KLaTi2O6 (Amm2), on the lattice of KLaZr2O6 / HSEsol / computed band gap 3.81 eV
La4Cu4O4SSe3 (P4mm), -0.8% uniaxial strain along [110] / evGW0@PBEsol / computed band gap 2.71 eV
HfTiRhAu3 (P4mm) / PBEsol+DMFT / computed band gap 0.00 eV
LuPt2Al (Fm-3m) / HSE06 / computed band gap 0.00 eV
Ba2HfBiO6 (C2/m) / PBEsol / computed band gap 0.00 eV
Hf2TaS2Se4 (Cm) / HSE06+D3(BJ) / computed band gap 0.00 eV
Co2MgSi (Fm-3m) / HSE06 / computed band gap 0.00 eV
Sr2GeS3 (C2/c), on the lattice of Sr2SnS3 / evGW0@PBEsol / computed band gap 3.34 eV